| compound | symmetry | case | functional | EA [eV] | expt. |
|---|---|---|---|---|---|
| tetragonal NaPoSe2 | I4_1/amd | (110)-oriented surface, 8.4 Å film | AM05 | 3.79 | - |
| ZrSe2Cl2 | - | isolated sheet | HISS | 4.05 | - |
| hexagonal CuKTe | P6_3/mmc | (11-20)-oriented surface, 4.4 Å film | DFT (LDA) | 1.92 | - |
| alpha-vanadia | Pmmn | (100)-oriented surface, 8.8 Å film | r²SCAN+D3(BJ) | 5.69 | V2O5 (Pmmn): electron affinity 6.46 eV |
| hexagonal Al2GaAs3 | P6_3mc | (10-10)-oriented surface, 6.9 Å film | PBEsol+D3(BJ) | 3.81 | - |
| tetragonal Ga2AsSb | I-42d | (110)-oriented surface, 4.2 Å film | TASK | 3.26 | - |
| monoclinic Li4SeO5 | C2/c | (001)-oriented surface, 11.6 Å film | HSE12s | 1.69 | - |
| trigonal Mn2PbCl6 | P-31m | (11-20)-oriented surface, 9.7 Å film | DFT-PBEsol | 4.30 | - |